* the aqueous conversion of [Mg(H2PO4)(H2O)5]⁺ (octahedral, singlet, ligand bound by 1 phosphoryl O, protonated at phosphoryl O ×2) to [Mg(H2PO4)(H2O)4]⁺ (trigonal bipyramidal, singlet, ligand bound by 1 phosphoryl O, protonated at phosphoryl O ×2), balanced by liquid water; ligand, in any protonation state: phosphate: PBE0-D3(BJ)/SMD//B3LYP-D4 with no outer waters (remark: not checked against measurements) standard Gibbs free energy change at 25 °C 10.4 kJ/mol
* gaseous IrOBr2⁺, singlet, cation of: dibromooxoiridium: ωB97X-D3(BJ) Hirshfeld charge of the iridium atom 0.58 e, Hirshfeld charge of the oxygen atom 0.01 e, Hirshfeld charge on each Br atom 0.21 e
* Si32C16O48H32 model of organosilicate glass (SiCOH) in which one bridge in four is CH2, one HF molecule, at one cell's bottleneck, centred 2.26 Å from the nearest atom of the undisturbed glass, closest contact H to H 1.99 Å, at the transition state: r²SCAN+rVV10 (remark: the glass is a bond-switching model) net Bader charge on the molecule -0.03 e, bond length of the molecule 0.938 angstrom, maximum atomic displacement of the glass 0.22 angstrom, distortion energy of the glass matrix 0.04 eV
* Mo2N in I4_1/amd, unsupported (001) film with a thickness of 0.4 nm, made, 6 atomic layers, 300 K, current along the more conductive in-plane <100> axis: r²SCAN (remark: not checked against measurements) ballistic conductance per unit width 4.72 G₀/nm, ballistic conductance per unit area 0.923 ×10¹⁵ S/m², ballistic G/A as a fraction of the bulk value 1.00, conductivity normalised by its bulk value at the same constant τ 1.40
* O vacancy near the amorphous SiO2/amorphous InGaZnO4 interface (model 2), 6.4 Å into the amorphous InGaZnO4 from interface 2, at a site bonded to 2 Ga + 1 In + 1 Zn: TASK (remark: one site in one model; shallow levels aren't counted; includes a wider rearrangement of the stack; a lower structure may be missing) stable charge state across the a-InGaZnO4 band gap 2 e
* a-SiO2 with a low mass density, one H2O molecule, at one cell's lowest site, centred 2.45 Å from the nearest atom of the undisturbed glass, closest contact H to O 2.06 Å: r²SCAN+rVV10 (remark: not checked against measurements; the glass is a bond-switching model) solution energy (relative to the free gas, negative if bound) -0.56 eV, ZPE correction to the solution energy 0.13 eV
* Re on Mo's site in free-standing monolayer 2H-MoSe2: HSE06 stable defect charge q (E_F = midgap) 1 e, most positive stable charge state 1 e, smallest stable q (signed) 0.00 e
* gaseous LuH2, name: lutetium dihydride: binary-encounter-Bethe (BEB) theory on Hartree-Fock orbitals with an ωB97M-V threshold (remark: not checked against measurements; Hartree-Fock's electronic state may differ from DFT's) total electron ionization (EI) cross-section maximum 6.11 Å², electron impact energy at maximum σ_ion 57 eV
* gas-phase dissociative ionization e⁻ + Ge(OH)(OiPr) → Ge(OH)⁺ + OiPr + 2 e⁻: CCSD(T)//ωB97X-D3(BJ) (remark: not checked against measurements) thermochemical reaction threshold ΔE(0 K) 11.04 eV
* fluorite CaF2, tantalum interstitial defect (Ta_i): HSE06 (remark: a lower state may be missing; this method missed its lab check on levels) E_ZPL (electron capture, initial charge +4) 5.59 eV, Franck–Condon relaxation energy on electron trapping by the +4 charge state 2.46 eV, mean phonon energy of the q → q − 1 electron-capture transition with q = +4 46 meV, Huang–Rhys factor S (lower bound, electron capture, q = +4) 53.3, classical energy barrier to non-radiative electron capture by the defect in charge state +4 0.99 eV, PL peak position for radiative electron capture by the +4 charge state 3.13 eV
* ion-pair production in the gas phase (e + AuI2 → AuI⁺ + I⁻ + e): CCSD(T)//ωB97X-D3(BJ) (remark: not checked against measurements) thermochemical reaction threshold ΔE(0 K) 7.87 eV
* Si dangling bond (backed by two N and one O) with added OH near the interface of Si4O5N2 on Si(001), 1.9 Å into the amorphous Si4O5N2 from interface 1: HSE06 (remark: one site in one model) net spin polarization N↑ − N↓ in charge state 0 0.00 μ_B
* adsorbate-free Mo(110), reaction Co(C5H5)(CO)* → Co(C5H5)* + CO* (further dissociation; following CoCp(CO)2 → Co(C5H5)(CO)* + CO*; the grafted Co is bonded to three Mo of the surface), 1.12 nm² cell: r²SCAN+rVV10 zero-point vibrational energy correction to the barrier height -0.01 eV, ZPE(final state) − ZPE(initial state) -0.01 eV
* cluster of 6 Nb atoms on W(110), lowest form found, unreacted with the surface: GGA-PBEsol (remark: the same calculation in r2SCAN+rVV10 missed its lab check) binding energy per atom relative to isolated adatoms (positive = bound) 0.59 eV, dissociation energy for loss of one atom as an isolated adatom 1.00 eV, E_form per atom (vs. bulk metal) 0.03 eV, reaction energy for dissociation into adsorbed fragments of 4 and 2 atoms 1.00 eV, reaction energy for dissociation into adsorbed fragments of 3 and 3 atoms 1.15 eV
* clean copper (111) surface, reaction Mo(cht)(CO)3 → Mo(cht)(CO)2* + CO* (Mo(cht)(CO)3 = tricarbonyl(cycloheptatriene)molybdenum), 0.88 nm² cell, gas at 10 Pa: transition-state theory on rev-vdW-DF2//r²SCAN+rVV10 (remark: this method missed its lab check on sticking probabilities; a higher saddle may lie on the way; the adsorbed molecule has a nearly broken bond) log10 of the rate constant from the adsorbed state in s⁻¹ at 250 °C 8.9
* amorphous In-Zn mixed oxide with a molar In-to-Zn ratio of 1:1, O atom (neighbours Zn at 1.94 Å (which has 4 O), In at 2.05 Å (5 O), Zn at 2.16 Å (4 O), In at 2.23 Å (6 O); 2.89 Å from the defect) at an O vacancy holding one H (charge +1; as H on metal; the missing O was bonded to 1 In and 3 Zn; nearest metals Zn at 1.9 Å, Zn at 2.0 Å, Zn at 2.2 Å, In at 2.4 Å and Zn at 3.0 Å): r²SCAN ΔSCF (remark: not checked against measurements; a learned potential made the glass; without the cell's charged background, about 0.2 eV higher per unit of positive charge) O 1s core-level binding energy shift relative to the O average in the defect-free film -0.20 eV